Relaxed structures from a DFT study of a free-standing (100) film of 4 cation layers cut from polar orthorhombic (Pca21) Hf0.5Zr0.5O2; polar axis c, Hf and Zr in alternate planes, with 2 H2O taken up on each face per 26 Å² cell

They can include metastable forms, forms that only their symmetry keeps from distorting, and reference structures, such as a clean host or a free molecule. Many lattices were held, and may come from another functional. Learned potentials proposed many of the starting structures, and made any amorphous part.

A film (8 H, 4 Hf, 20 O and 4 Zr atoms), relaxed in r2SCAN+rVV10:
36
Lattice="5.0387 0 0 0 5.0614 0 0 0 26.7" pbc="T T F"
H 4.956 2.495 6.99
H 2.653 0.249 7.343
O 0.097 3.402 7.262
H 4.257 3.834 7.467
O 2.965 4.759 8.069
O 2.36 2.183 8.338
H 1.102 1.166 8.467
O 0.348 0.536 8.622
Zr 1.378 3.674 9.201
Hf 3.633 1.179 9.577
O 4.668 2.989 9.995
O 2.295 4.953 10.611
O 2.357 2.417 10.899
O 4.691 0.453 11.317
Zr 3.716 3.692 11.87
Hf 1.352 1.13 12.208
O 0.357 2.945 12.712
O 2.707 4.931 13.237
O 2.705 2.381 13.491
O 0.332 0.423 13.964
Zr 1.337 3.653 14.505
Hf 3.701 1.143 14.841
O 4.67 2.948 15.362
O 2.35 4.948 15.828
O 2.297 2.382 16.114
O 4.69 0.44 16.684
Zr 3.637 3.678 17.146
Hf 1.389 1.108 17.498
O 0.376 2.993 18.072
H 1.122 3.637 18.234
O 2.344 4.651 18.373
O 2.956 2.143 18.657
H 4.267 1.239 19.227
O 0.121 0.82 19.408
H 2.633 2.687 19.383
H 5.014 4.979 19.71
